Calculated properties

Q: What does PBEsol ΔSCF on HSE06 geometries give for an O atom (bonded to 1 P at 1.61 Å and 1 Si at 1.63 Å with an angle of 152°; bonded to the added P; 1.8 Å into the amorphous SiO2 from the interface) at a Si dangling bond (backed by two O and one Si) with P in place of the Si (charge 0; 1.5 Å into the amorphous SiO2 from the interface) in a stack of SiO₂/Si₀.₇₅Ge₀.₂₅(110) strained to Si (remark: atoms' shifts narrowly missed their lab check; one small model of the interface)?
A: The O 1s BE shift vs. the same atom without the defect is 0.15 eV, the O 1s binding-energy shift excluding final-state screening, vs. the same atom with no defect is 0.50 eV and the core-hole screening contribution to the O 1s shift with respect to the same atom in the absence of the defect is -0.35 eV.

Q: What does HSE06 ΔSCF on r2SCAN+rVV10 geometries give for an O atom (bonded to H and O; accepting an H bond from O, donating an H bond to O) of intact adsorbed H2O2 on hydroxylated monoclinic HfO2(001), with 7.6 bridging OH per nm² (coverage 0.95 per nm²) (remark: not checked against measurements; less sure, as electrons probably drifted into a level that the hole pulls down)?
A: The O 1s core-electron binding energy shift (ΔCEBE) from the O with bonded neighbours H and O in H₂O₂ vapour is -2.15 eV.

Task: estimate the HSE06 ΔSCF on r2SCAN geometries result for an O atom (neighbours Ga at 1.80 Å (which has 4 O), Ga at 1.81 Å (4 O), Ga at 2.03 Å (6 O)) in In-Ga-Zn oxide (amorphous, 1:4:1 metal atomic ratio) (quenched sample no. 6, free of defects) (remark: not checked against measurements; a learned potential made the glass).
Answer: O 1s core-level binding energy shift relative to the O average in the defect-free film -0.15 eV

Task: estimate the HSE06 ΔSCF on r2SCAN geometries result for an O atom (neighbours Ga at 1.77 Å (which has 4 O), Ga at 1.85 Å (3 O), Zn at 2.20 Å (5 O); 3.14 Å from the defect) at an O vacancy (charge 0; the missing O was bonded to 2 Ga and 2 Zn; nearest metals Ga at 1.6 Å, Ga at 1.8 Å, Zn at 2.5 Å, Zn at 2.6 Å and Zn at 2.8 Å) in amorphous gallium zinc oxide with an atomic Ga:Zn ratio of 2:1 (remark: not checked against measurements; a learned potential made the glass).
Answer: O 1s core-level binding energy shift relative to the O average in the defect-free film -1.05 eV

Q: What does r2SCAN ΔSCF on r2SCAN+rVV10 geometries give for an O atom (bonded to O, and to Si of the surface) of intact adsorbed O3 on amorphous SiO₂ after drying, with 1.4 free OH/nm² and exposed, strained Si centers (at a coverage of 0.69/nm²) (remark: not checked against measurements; one small patch, and a learned potential made the glass; the surface is metastable, as it has a lower form; less sure, as electrons probably drifted into a level that the hole pulls down)?
A: The ΔBE(O 1s) vs. O bonded to O in O₃(g) is -3.00 eV and the final-state term of the O 1s CLS (ref. O bound to O in gas-phase O₃) is -2.68 eV.

Task: estimate the r2SCAN ΔSCF on HSE06 geometries result for an O atom (bonded to 2 Si at 1.64 to 1.66 Å with an angle of 142°; 3.2 Å from the defect's centre; at the Si/SiO2 interface at the channel's upper face) at interstitial H (charge -1; 2.8 Å into the amorphous SiO2 from the Si/SiO2 interface at the channel's upper face) in a stack of ZrO₂/SiO₂ bilayer on (001) silicon (remark: atoms' shifts narrowly missed their lab check; one small model of the interface; atoms move off their sites).
Answer: shift in the oxygen 1s binding energy from its average in the interior of the amorphous SiO₂ on the channel's upper face in the structure without the defect -1.08 eV

Q: What does RPBE ΔSCF on r2SCAN+rVV10 geometries give for an O atom (in C6MoO6; bonded to C; one of 2 alike) of reacted Mo(CO)6 (split into C5MoO5 (on Ta) and CO (on Ta)) on bare θ-TaN(0001), ending in Ta (at a coverage of 1.12/nm²) (remark: not checked against measurements; the surface is metastable, as it has a lower form; other products may be lower; a charge-transfer final state, so the main line may lie higher)?
A: The O 1s XPS chemical shift (work function of the adsorbate-free surface added) from O bound to C in gas-phase molybdenum hexacarbonyl is -2.04 eV.

Q: What does HSE06 ΔSCF on r2SCAN geometries give for the complex formed by carbon incorporated on the oxygen sublattice and hydrogen at an interstitial site (C_O–Hᵢ) in monoclinic zirconia (P2₁/c, no. 14) (charge +3, on the O site with 3 Zr at 2.05 to 2.16 Å, atom: O with 1 C at 1.46 Å and 3 Zr at 2.17 to 2.30 Å, 1.5 Å from the defect) (remark: such values missed their lab check)?
A: The O 1s binding energy shift with respect to the corresponding site in the pristine bulk is 2.50 eV and the O 1s binding energy minus its site-averaged value in the defect-free lattice is 2.25 eV.

Task: estimate the HSE06 ΔSCF on r2SCAN+rVV10 geometries result for an O atom (in CH4GaO; bonded to H and Ga; accepting an H bond from O, donating an H bond to O) of the adsorbed product of the step O-GaMe2* + H2O → O-GaMe(OH)* + CH4 (earlier: GaMe3 binds at O-H and loses Me as CH4) on hydroxylated rutile SnO₂(110) slab, 4.7 terminal OH and 4.7 μ-OH per nm² (at a coverage of 0.78/nm²) (remark: not checked against measurements; the product may have lower forms).
Answer: O 1s XPS peak shift in binding energy, referenced to O with 2 bonded H neighbours in H₂O vapour -3.28 eV

Q: What does r2SCAN ΔSCF on HSE06 geometries give for an O atom (bonded to 1 Zn at 1.94 Å and 3 In at 2.13 to 2.21 Å; 3.2 Å from the defect's centre; 3.0 Å into the amorphous InGaZnO4 from the interface) at an O vacancy with added N (charge -1; 0.1 Å into the amorphous InGaZnO4 from the interface) in a stack of a-Al₂O₃-coated a-InGaZnO₄ (remark: atoms' shifts narrowly missed their lab check; one small model of the interface; includes a wider rearrangement of the stack)?
A: The O 1s BE shift vs. the same atom without the defect is -0.21 eV.

Task: estimate the r2SCAN ΔSCF on HSE06 geometries result for an O atom (bonded to 2 Si at 1.63 to 1.64 Å with an angle of 149°; 2.0 Å from the defect's centre; at the Si/SiO2 interface at the channel's upper face) at a Si dangling bond (backed by two Si and one O) with added F (charge 0; 0.1 Å into the amorphous SiO2 from the Si/SiO2 interface at the channel's upper face) in a stack of HfO₂ capping SiO₂ on Si(001) (model 2) (remark: atoms' shifts narrowly missed their lab check; one small model of the interface).
Answer: shift in the oxygen 1s binding energy from its average in the interior of the amorphous SiO₂ on the channel's upper face in the structure without the defect -1.00 eV

Q: What does RPBE ΔSCF on r2SCAN+rVV10 geometries give for an O atom (bonded to H and C, and to W of the surface) of intact adsorbed CF3COOH on bare W(110) (coverage 0.88 per nm²) (remark: not checked against measurements)?
A: The O 1s BE shift (adsorbate-free surface WF added, ref. O bound to H and C in CF₃COOH gas) is -2.98 eV.

Task: estimate the HSE06 ΔSCF on r2SCAN geometries result for an O atom (neighbours Zn at 1.95 Å (which has 4 O), Zn at 2.03 Å (5 O), Zn at 2.11 Å (4 O), In at 2.19 Å (5 O); 1.75 Å from the defect) at an O vacancy (charge +2; the missing O was bonded to 1 In and 2 Zn; nearest metals Zn at 2.2 Å, In at 2.2 Å, Zn at 2.2 Å, Zn at 2.5 Å and Zn at 2.8 Å) in amorphous indium zinc oxide with an atomic In:Zn ratio of 1:3 (remark: not checked against measurements; a learned potential made the glass; without the cell's charged background, about 0.2 eV higher per unit of positive charge).
Answer: O 1s core-level binding energy shift relative to the O average in the defect-free film 0.12 eV

Task: estimate the HSE06 ΔSCF on r2SCAN geometries result for an O atom (neighbours Ga at 1.86 Å (which has 4 O), Zn at 2.05 Å (5 O), Zn at 2.06 Å (4 O), In at 2.20 Å (5 O); 2.38 Å from the defect) at an O vacancy with one H 2.7 Å away (charge -1; as H on metal; the missing O was bonded to 1 In and 2 Zn; the metals nearest to the vacant site are Zn at 1.2 Å, Zn at 1.8 Å, In at 2.3 Å, Ga at 2.9 Å and Ga at 2.9 Å) in InGaZnO₄ in the amorphous state (remark: not checked against measurements; a learned potential made the glass; metals trap two of the electrons, and in HSE06 such forms are almost never as stable as charge +1; without the cell's charged background, about 0.2 eV higher per unit of positive charge).
Answer: O 1s core-level binding energy shift relative to the O average in the defect-free film 0.26 eV

Q: What does r2SCAN ΔSCF give for an O atom (of a hydroxyl; neighbours Ga at 1.85 Å (which has 4 O), Zn at 2.11 Å (5 O); H at 0.980 Å; 0.98 Å from the defect) at interstitial H (charge -1; as a hydroxyl; nearest metals Ga at 2.3 Å, Zn at 2.5 Å, Zn at 2.8 Å, Ga at 2.9 Å and In at 2.9 Å) in amorphous In-Ga-Zn oxide (In:Ga:Zn = 2:3:1) (remark: a learned potential made the glass; it may ionize in a larger cell; metals trap two of the electrons, and in HSE06 such forms are almost never as stable as charge +1; without the cell's charged background, about 0.2 eV higher per unit of positive charge)?
A: The O 1s core-level binding energy shift relative to the O average in the defect-free film is 1.21 eV.

Task: estimate the r2SCAN ΔSCF on HSE06 geometries result for an O atom (bonded to 1 H at 1.01 Å, 1 Zn at 1.99 Å and 2 In at 2.21 to 2.29 Å; bonded to the added H; 4.0 Å into the amorphous In3GaZn2O8 from the interface) at interstitial H (charge +1; 3.2 Å into the amorphous In3GaZn2O8 from the interface) in a stack of a-HfO₂-coated a-In₃GaZn₂O₈ (remark: atoms' shifts narrowly missed their lab check; one small model of the interface).
Answer: O 1s BE shift vs. the same atom without the defect 1.96 eV

Q: What does HSE06 ΔSCF on r2SCAN geometries give for an O atom (neighbours Ga at 1.81 Å (which has 4 O), Zn at 1.89 Å (4 O), Zn at 1.93 Å (3 O); 3.2 Å from the defect) at an O vacancy holding one H (charge -1; as H on metal; the missing O was bonded to 1 Ga and 3 Zn; nearest metals Zn at 1.7 Å, Ga at 1.8 Å, Zn at 2.1 Å, Zn at 2.1 Å and Ga at 3.4 Å) in In-Ga-Zn oxide (amorphous, 1:3:6 metal atomic ratio) (remark: not checked against measurements; a learned potential made the glass; it may ionize in a larger cell; metals trap two of the electrons, and in HSE06 such forms are almost never as stable as charge +1; without the cell's charged background, about 0.2 eV higher per unit of positive charge)?
A: The O 1s core-level binding energy shift relative to the O average in the defect-free film is -0.45 eV.

Q: What does PBEsol ΔSCF on HSE06 geometries give for an O atom (bonded to 1 H at 1.00 Å and 2 Al at 1.76 to 1.80 Å; bonded to the added H; 1.2 Å into the amorphous Al2O3 from the interface) at an O vacancy with added H (charge +3; 1.6 Å into the amorphous Al2O3 from the interface) in a stack of a-Al₂O₃/β-Ga₂O₃(-201) (remark: atoms' shifts narrowly missed their lab check; one small model of the interface; the glass has partly ordered; includes a wider rearrangement of the stack; atoms move off their sites; the passivant doesn't stay bonded at the defect)?
A: The O 1s BE shift vs. the same atom without the defect is 2.39 eV, the O 1s binding-energy shift excluding final-state screening, vs. the same atom with no defect is 1.80 eV and the core-hole screening contribution to the O 1s shift with respect to the same atom in the absence of the defect is 0.59 eV.

Task: estimate the r2SCAN ΔSCF result for an O atom (neighbours Zn at 1.91 Å (which has 4 O), Zn at 1.92 Å (4 O), Zn at 1.92 Å (4 O), Zn at 2.41 Å (4 O); 2.79 Å from the defect) at interstitial H (charge -1; as H on metal; nearest metals Zn at 1.6 Å, Zn at 1.6 Å, Zn at 2.8 Å, Zn at 2.9 Å and Zn at 3.2 Å) in amorphous gallium zinc oxide with an atomic Ga:Zn ratio of 1:5 (remark: not checked against measurements; a learned potential made the glass; usually not the lowest form at this charge; includes a lasting rearrangement of the glass; without the cell's charged background, about 0.2 eV higher per unit of positive charge).
Answer: O 1s core-level binding energy shift relative to the O average in the defect-free film -0.58 eV

Q: What does r2SCAN ΔSCF on HSE06 geometries give for an O atom (bonded to 2 Si at 1.60 to 1.70 Å with an angle of 155°; 3.1 Å from the defect's centre; 1.0 Å into the amorphous SiO2 from the interface at the Si face (0001) of 4H-SiC) at an O vacancy with added F (charge -1; 0.8 Å into the amorphous SiO2 from the interface at the Si face (0001) of 4H-SiC) in a stack of SiO₂/4H-SiC structure with polar interfaces (remark: atoms' shifts narrowly missed their lab check; one small model of the interface; the passivant doesn't stay bonded at the defect)?
A: The O 1s core-level shift with respect to the mean binding energy in the interior of a-SiO₂ without the defect is -1.72 eV.

Q: What does PBEsol ΔSCF on HSE06 geometries give for an O atom (bonded to 1 Al at 1.75 Å and 2 Zr at 2.09 to 2.13 Å; 2.3 Å from the defect's centre; 0.4 Å into the amorphous Al2O3 from the interface) at an O vacancy (charge 0; 2.0 Å into the amorphous Al2O3 from the interface) in a stack of amorphous ZrO2 on amorphous Al2O3 (remark: atoms' shifts narrowly missed their lab check; one small model of the interface; includes this model's interface dipole)?
A: The O 1s core-level shift with respect to the mean binding energy in the interior of a-ZrO₂ without the defect is 0.52 eV, the initial-state term of the O 1s XPS chemical shift, measured from the mean peak position within the amorphous ZrO₂ layer of the model without the defect is 0.07 eV and the core-hole screening part of the oxygen 1s XPS peak shift from the mean position inside the defect-free amorphous ZrO₂ layer is 0.45 eV.

Task: estimate the LAK ΔSCF on r2SCAN geometries result for an O atom (of a hydroxyl; neighbours Zn at 1.99 Å (which has 4 O), Zn at 2.01 Å (4 O), Zn at 2.04 Å (4 O); H at 1.028 Å; 1.03 Å from the defect) at interstitial H (charge -1; as a hydroxyl; nearest metals Zn at 2.2 Å, Zn at 2.3 Å, Zn at 2.4 Å, Zn at 2.5 Å and Zn at 2.8 Å) in amorphous gallium zinc oxide with an atomic Ga:Zn ratio of 1:1 (remark: a learned potential made the glass; metals trap two of the electrons; includes a lasting rearrangement of the glass; without the cell's charged background, about 0.2 eV higher per unit of positive charge).
Answer: O 1s core-level binding energy shift relative to the O average in the defect-free film 1.32 eV

Task: estimate the r2SCAN ΔSCF result for the complex formed by yttrium incorporated on the zirconium sublattice and hydrogen at an interstitial site (Y_Zr–Hᵢ) in HZO (Pc, no. 7) (polar orthorhombic phase, Hf and Zr in alternate (001) planes, charge -2, atom: O with 2 Hf at 2.06 to 2.32 Å, 1 Zr at 2.21 Å, 1 Y at 2.22 Å and 3 O at 2.41 to 2.59 Å, 2.2 Å from the defect) (remark: such values missed their lab check).
Answer: O 1s binding energy shift with respect to the corresponding site in the pristine bulk -0.47 eV, O 1s binding energy minus its site-averaged value in the defect-free lattice -0.69 eV, initial-state contribution to the O 1s core-level shift relative to the same site in the perfect crystal -0.50 eV and final-state relaxation contribution to the O 1s BE shift from the perfect-lattice value at the same site 0.03 eV

Q: What does HSE06 ΔSCF give for an O atom (bonded to 3 Al at 1.82 to 2.11 Å; 4.7 Å from the defect's centre; 6.7 Å into the amorphous Al2O3 from the interface) at an O vacancy (charge +2; 3.8 Å into the amorphous Al2O3 from the interface) in a stack of Al₂O₃/Si(001) stack (remark: atoms' shifts narrowly missed their lab check; one small model of the interface; includes a wider rearrangement of the stack; an unsure alignment)?
A: The O 1s core-level shift with respect to the mean binding energy in the interior of a-Al₂O₃ without the defect is 0.97 eV.